## InGaPAs (space group P3m1), under 3 GPa pressure
PET-OMAD-S (machine-learned potential) results
lowest optical phonon at the zone centre (negative if imaginary): 43.25 cm⁻¹

## AgAlOSe (space group R3m)
SevenNet-0 (machine-learned potential) results
lowest optical phonon at the zone centre (negative if imaginary): 35.52 cm⁻¹

## alpha-lithium metaaluminate (space group R-3m)
r2SCAN+D4 results
remark: doubtful
lowest optical phonon at the zone centre (negative if imaginary): 279.7 cm⁻¹

## germanium(IV) nitride (space group I-43d)
DFT-PBEsol results
lowest optical phonon at the zone centre (negative if imaginary): 141.8 cm⁻¹
mean electronic relative permittivity: 5.747